{"compound": "Zr2Pt2Ga", "space_group": "C2/c", "system": "(010) surface, 5.6 Å film", "method": "DFT-r2SCAN", "surface energy [J/m2]": 1.74}